monoclinic Sc2GeTe4 (C2/m), Al_Ge, 1 out of 5 | PBEsol (remark: doubtful: it relaxed to a cell whose proportions differ from the given one's by over 8%) | substitution energy: -0.30 eV
In2SnGeTe4 (P2/m), Si substituting for Ge, 1 in 4 | PBEsol | substitution energy: 0.58 eV
scheelite-type HfGeO4, Ti_Hf, 1 out of 4 | PBEsol | substitution energy: 2.22 eV
tetragonal Cu2Sn (P4/nmm), Cd_Sn, 1 out of 8 | PET-OMAD-S (machine-learned potential) | substitution energy: 0.41 eV
monoclinic La3Zn8In3 (C2/m), Ga_In (8-fold site), 1 out of 6 | BEEF-vdW (remark: doubtful: it includes the strain energy of another functional's geometry) | substitution energy: -0.14 eV
Y3PbC (Pm-3m), Sb substituting for Pb, 1 in 8 | HSE06 | substitution energy: -0.29 eV
rhombohedral CdIn4As4Se (R3m), Ge_As (site 1 of 4), 1 out of 16 | r²SCAN+rVV10 | substitution energy: 1.53 eV
cubic inverse perovskite Ca3GeO, Ba_Ca, 1 out of 21 | PET-OMat-S (machine-learned potential) | substitution energy: 1.04 eV
tetragonal MgGa2 (I4/mmm), Zn_Mg, 1 out of 9 | HSE06 | substitution energy: 0.28 eV
AlB2-type HfB2, Br_B, 1 out of 16 | PBEsol | substitution energy: 9.81 eV
monoclinic ordered Mg0.4Zn0.6O (Cm), Mn_Zn (site 1 of 2), 1 out of 9 | optB88-vdW (remark: doubtful: it includes the strain energy of another functional's geometry) | substitution energy: 0.30 eV
Zn2Ga (I4/mmm), Cd substituting for Ga, 1 in 9 | SevenNet-l3i5 (machine-learned potential) | substitution energy: 0.05 eV